DFT results

At the GGA-PBEsol level, Lu4HfN4 [I4/m] shows a volume per atom of 14.1 Å^3/atom.

According to GGA-PBEsol, ordered MgSe<sub>0.5</sub>S<sub>0.5</sub> [No. 115] has a volume per atom of 24.3 Å^3/atom.

At the MACE-MPA-0 (machine-learned potential) level, NdCoSi<sub>3</sub> [No. 107] shows a volume per atom of 16.6 Å^3/atom.

According to PET-OMat-S (machine-learned potential), Hf2Cu2GeSiBiSb [I212121] has a volume per atom of 19.0 Å^3/atom.